TiTaCuC (R3m, No. 160) was studied in r²SCAN, where its formation energy equals -0.41 eV atom⁻¹.
Within N12, SrAs3 (C2/m) is found to have a formation energy of -0.49 eV atom⁻¹.
Within PET-OMAD-S (machine-learned potential), Li2BeSnSe4 (I-4, No. 82) is found to have a formation energy of -0.81 eV atom⁻¹.
TaAlW6 (P4/mmm, No. 123) was studied in WC (remark: doubtful: it includes the strain energy of another functional's geometry), where its formation energy equals 0.05 eV atom⁻¹.
Within GGA-PBEsol, ZrGeO4 (C2221, No. 20) is found to have a formation energy of -2.47 eV atom⁻¹.
Nb4InSiC2 (P-6m2) was studied in MACE-MPA-0 (machine-learned potential), where its formation energy equals -0.52 eV atom⁻¹.
Within DFT-LDA, SnIn4Se7 (P-3m1) (remark: doubtful: it includes the strain energy of another functional's geometry) is found to have a formation energy of -0.46 eV atom⁻¹.
Ti3Ge4Si2 (C222, No. 21) was studied in PET-MAD-S 1.6 (machine-learned potential), where its formation energy equals -0.41 eV atom⁻¹.
Within vdW-DF3-opt1, Cu3VS3Se (R3m, No. 160) is found to have a formation energy of -0.63 eV atom⁻¹.
CoPtAl5 (Cm, No. 8) was studied in HSE (remark: doubtful: it includes the strain energy of another functional's geometry), where its formation energy equals -0.34 eV atom⁻¹.
MgGa2Te2Se2 (C2) was studied in WC, where its formation energy equals -0.61 eV atom⁻¹.
Within PET-OMAD-S (machine-learned potential), Ta2CuCS2 (P3m1) is found to have a formation energy of -0.78 eV atom⁻¹.
Zr2TiSSe5 (Cm, No. 8) was studied in DFT-LDA, where its formation energy equals -1.37 eV atom⁻¹.
Within r2SCAN+SOC, Mg2Si2P3Bi (C2, No. 5) is found to have a formation energy of -0.31 eV atom⁻¹.
W4TaN5 (P-6m2, No. 187) was studied in MACE-MPA-0 (machine-learned potential), where its formation energy equals -0.41 eV atom⁻¹.
W2V3C5 (P-6m2, No. 187) was studied in r2SCAN+rVV10, where its formation energy equals -0.21 eV atom⁻¹.